DFT results

Compound & Symmetry & Theory & Result \\
\hline
Ca$_2$MgGe$_2$ & #127 & r2SCAN & interband contribution to ε$_2$ at 0.5 eV 19; interband contribution to ε$_2$ at 0.75 eV 16; interband contribution to ε$_2$ at 1 eV 14; interband contribution to ε$_2$ at 1.25 eV 18; interband contribution to ε$_2$ at 1.5 eV 16; interband contribution to ε$_2$ at 2 eV 8.3 \\
Tl$_3$CaCu$_2$F$_9$ & #5 & r2SCAN+U & magnitude of C$_Q$(Cu) 128 MHz; highest NQR transition frequency for Cu 65.8 MHz \\